{"formula": "WSe2", "sg": "P-6m2", "case": "+3% biaxial strain parallel to (0001)", "xc": "rev-vdW-DF2", "effective mass of electrons [mₑ]": 0.47}
{"formula": "YHCl2", "sg": "P63/mmc", "case": "uniaxial strain ε = +1% along [1-100]", "xc": "PET-MAD-S 1.6+D3(BJ) (machine-learned potential)", "strain energy [meV/atom]": 0.719, "uniaxial stress (+ tensile, − compressive) [GPa]": 1.141}